Calculated properties

Mo(110) with one threefold-site O atom per two top-layer Mo atoms (2×1 periodicity), surface Mo atom (bonded to 2 O and 10 Mo, and to Cl of the adsorbate; 1.1 Å below the adsorbate-free surface's top heavy atom) beside reacted Si(nPr)Cl3 (split into C3H7Cl2Si (on O) and Cl (on Mo)), coverage 0.89 per nm²
functional: r2SCAN+rVV10
remark: other products may be lower
shortest bond length Mo-O: 2.04 Å
longest bond length Mo-O: 2.26 Å
shortest bond length Mo-Mo: 2.68 Å
longest bond length Mo-Mo: 3.17 Å
bond length Mo-Cl (to the adsorbate): 2.56 Å

clean (100) surface of germanium with p(2×2) ordering of buckled dimers, Mo atom (bonded to 2 O and 2 Cl, and to Ge of the surface) of intact adsorbed MoO2Cl2, coverage 0.78 per nm²
functional: r2SCAN+rVV10
shortest bond length Mo-O: 1.67 Å
longest bond length Mo-O: 1.78 Å
shortest bond length Mo-Cl: 2.29 Å
longest bond length Mo-Cl: 2.53 Å
bond length Mo-Ge (to the surface): 2.75 Å
height above the adsorbate-free surface's top heavy atom: 1.9 Å

clean TiN(100), Mo atom (in ClMoO2; bonded to 2 O and Cl, and to N and Ti of the surface) of the adsorbed product of the step MoO2Cl2 → MoO2Cl* + Cl*, coverage 0.86 per nm²
functional: r2SCAN+rVV10
remark: the product may have lower forms
shortest bond length Mo-O: 1.79 Å
longest bond length Mo-O: 1.87 Å
bond length Mo-Cl: 2.40 Å
bond length Mo-N (to the surface): 2.08 Å
bond length Mo-Ti (to the surface): 2.45 Å
height above the adsorbate-free surface's top heavy atom: 2.0 Å

W(110) (clean surface), Mo atom (bonded to 2 O and 2 Cl, and to 2 W of the surface) of intact adsorbed MoO2Cl2, coverage 0.88 per nm²
functional: r2SCAN+rVV10
remark: partly dissociated, with a bond stretched by over 18%; at best metastable, as a reacted form is lower
shortest bond length Mo-O: 2.02 Å
longest bond length Mo-O: 2.11 Å
shortest bond length Mo-Cl: 2.30 Å
longest bond length Mo-Cl: 2.63 Å
shortest bond length Mo-W (to the surface): 2.36 Å
longest bond length Mo-W (to the surface): 2.70 Å